Simulation summary

tetragonal Ru₂Ir₉Co (P4/mmm, No. 123) was studied in PBEsol+SOC, where its net moment equals 0.07 μB/atom.
rhombohedral Co₃Ge₂Te₂ (R3̄m, No. 166) was studied in LDA, where its net moment equals 0.00 μB/atom.
Co2Pt (C2/m) (spins parallel) was studied in MVS, where its net moment equals 1.36 μB/atom.
trigonal MoRuIrO₆ (P3̄m1, No. 164) (P3̄m1 chemical order, 0% hetero-pairs) was studied in HSE06, where its net moment equals 0.21 μB/atom.
Within LDA, rhombohedral Ag₂MoBr₆ (R3̄, No. 148) is found to have a net moment of 0.22 μB/atom.
Within r²SCAN+rVV10, trigonal MoZrVS₆ (P3m1, No. 156) is found to have a net moment of 0.12 μB/atom.
Within HSE06, cubic MnRhTe (F4̄3m, No. 216) is found to have a net moment of 1.41 μB/atom.
rhombohedral La₆IrO₁₂ (R3̄, No. 148) was studied in revPBE0 (remark: doubtful: the run may have ended in a false, metastable or unconverged electronic or spin state), where its net moment equals 0.05 μB/atom.
Within PBEsol, Cu3Au-type PtNi₃ ((111) biaxial strain, ε = -1%) (remark: doubtful) is found to have a net moment of 0.58 μB/atom. Experiment gives unstrained PtNi3 (Cu3Au type, Pm-3m) a saturation moment per atom of 0.415 μB (0 K, ordered state).
orthorhombic MnFePdNi₅ (Amm2, No. 38) was studied in r2SCAN, where its net moment equals 1.36 μB/atom.
cubic Mn₂CoMg (F4̄3m, No. 216) (at the lattice parameters of Mn₂CoAl) was studied in PBEsol (remark: doubtful), where its net moment equals 0.26 μB/atom.
γ-MnS (P6₃mc, No. 186) was studied in PBEsol+SOC (remark: not the ground state), where its net moment equals 2.45 μB/atom.